First-principles data

MACE-MPA-0 (machine-learned potential) predicts that Pb₂HfTiO₆ [P4/mmm, no. 123] (remark: without LO-TO splitting) has a highest Γ-point phonon frequency of 718 cm^-1.
vdW-DF2 predicts that H₅AsCl₂ [Imm2, no. 44] has a lowest Γ-point phonon frequency excluding acoustic modes (imaginary reported as negative) of 39.93 cm^-1.